Computed values

Compound, System, Functional, Remark, Result
"(001)-oriented silicon strained −3.0% in plane, with its 2×1 surface capped by hydrogen", "neutral Sb atom on Si's site, 2.22 nm² supercell", HSE06-D3(BJ)//r²SCAN+rVV10, "r2SCAN+rVV10 missed its lab check; a state is metallic, and so sensitive to the k-mesh; its electronic state is in doubt", "segregation energy from the ninth atomic layer to the sixth atomic layer (negative if favourable) 0.01 eV; segregation energy from the ninth atomic layer to the top atomic layer, with that site's H gone to the gas as ½ H2 (negative if favourable) -1.26 eV"
clean Si(001)-(2×1), "neutral Sn atom on Si's site, 2.36 nm² surface cell", r²SCAN+rVV10, this method missed its lab check, segregation energy to the 6th atomic layer from the 9th (negative = energetically favored) -0.02 eV
"clean Si(001)-2×1, strained by −1.5% in its plane", "neutral C atom on Si's site, 2.29 nm² cell", HSE06-D3(BJ)//r²SCAN+rVV10, r2SCAN+rVV10 missed its lab check, segregation energy from the ninth atomic layer to the sixth atomic layer (negative if favourable) -0.05 eV
"clean Si(001)-2×1, strained by −1.5% in its plane", "neutral Ge atom on Si's site, 2.29 nm² cell", r²SCAN+rVV10, this method missed its lab check, segregation energy to the 6th atomic layer from the 9th (negative = energetically favored) 0.00 eV
clean Si(001)-(2×1), "neutral P atom on Si's site, 2.36 nm² surface cell", HSE06-D3(BJ)//r²SCAN+rVV10, r2SCAN+rVV10 missed its lab check; its electronic state is in doubt, segregation energy to the 6th atomic layer from the 9th (negative = energetically favored) -0.14 eV
Si(001)-2x1:Cl, "neutral Pb atom on Si's site, 2.36 nm² surface cell", HSE06-D3(BJ)//r²SCAN+rVV10, r2SCAN+rVV10 missed its lab check, segregation energy to the 6th atomic layer from the 9th (negative = energetically favored) -0.02 eV